Computed values

r2SCAN+rVV10 run on a free-standing (101) film of 6 cation layers cut from tetragonal (P42/nmc) ZrO2, indexed on a 3.6 × 3.6 × 5.2 Å cell, bare, doped with 1 Ta for Zr and 1 N for O per 45 Å² cell, dopants in the second cation layer (remark: not checked against measurements) finished: shortest distance from Ta to N = 2.01 Å, mean change in the bond vectors far from the dopants = 0.03 Å